Task: estimate the DFT (r2SCAN) result for YAgAl₂ (Cmcm, No. 63).
Answer: interband ε2 (3 eV) 16 and interband ε2 (5 eV) 6.8